First-principles data

BaMn₄F₁₂ [P4/mmm] by DFT-r2SCAN => largest atomic magnetic moment 3.79 Bohr magnetons, magnetization 0.81 T, unsigned degree of spin polarisation at EF 100 %, min(E_non-FM) − EFM 22 meV per magnetic atom
PbZr₂O₂ [I4/mmm] by DFT-r2SCAN => shear modulus 40.5 GPa
Cu₂Sn₂O₅ [P1] by r²SCAN+rVV10 => average volume per atom 11.9 Å³ per atom
YMo3N6 [P63/mcm] by DFT-r2SCAN => average volume per atom 12.7 Å³ per atom
Mo₂MnGa [Fm3̄m] by DFT-PBEsol => E_form 0.16 eV per atom
Li₂Ca₂NdYF₁₂ [Pc] by r²SCAN0 => density 4.43 g/cm3, energy relative to competing phases 34 meV atom⁻¹
HfTaMoFe₆ [I4₁md] by DFT-r2SCAN => magnetization M 1.52 μ_B/atom
magnesium tetraborate (MgB₄O₇) [Pmn2₁] by DFT-HSE06 => calculated band-gap energy 7.16 eV